Simulation summary

Calculations on BaAuAgGe2 in I-4m2 with TASK yield a density of states within about 0.2 eV of the Fermi energy of 0.323 states/eV per atom.
With r2SCAN meta-GGA, we obtain for a neutral Pd monovacancy (site 3 of 4) in YNb₂Pd₉ intermetallic in I4/mmm, No. 139 (24-atom supercell) a density of states within about 0.4 eV of the Fermi energy of 0.428 states/eV per atom.